Simulation summary

The (001) surface of IrCo [I41/amd] (7.4 Å film) was studied in rVV10, where its E_vac − EF equals 5.52 eV.
Within PBEsol, a (100)-oriented surface of TaMo₂Si₆ [C2/m, monoclinic] (slab thickness = 11.8 Å) is found to have a surface energy γ of 2.71 J/m2.
The (010) surface of Ga2AlB2P5 [Cm] (3.5 Å film) was studied in r2SCAN, where its calculated band gap equals 1.91 eV.
In₂GaAlPAs₃ [Fmm2, orthorhombic] was studied in HSE06, where its calculated band gap equals 1.27 eV.
Within SCAN+rVV10, a neutral zinc antisite on the tellurium site (ZnTe) (site 1 of 2) in BeZnTe₂ [Pmc2₁, orthorhombic] (calculated in a cell of 32 atoms) is found to have a net spin magnetic moment per cell of 2 μ_B.
The (001) surface of Ca3MgIn [Cmcm] (10.9 Å film) was studied in HSE12s (remark: doubtful: it includes the strain energy of another functional's geometry), where its surface energy γ equals 0.59 J/m2.
Within HSE06, a neutral nickel antisite on the ruthenium site (NiRu) in RuNiCu₂Al₄ [Amm2, orthorhombic] (calculated in a cell of 32 atoms) is found to have a density of states within about 0.4 eV of the Fermi energy of 0.252 states/eV per atom.
A europium substitutional on barium (EuBa) (site 2 of 2) in Ba₃Hf₂BiO₉ [P3̄, trigonal] (1 out of 9) was studied in PBEsol, where its electron spin polarization in an energy window around EF equals 52.33 %, its net spin magnetic moment per cell equals 4.588 μ_B and its largest local spin magnetic moment μ_spin equals 6.355 μ_B.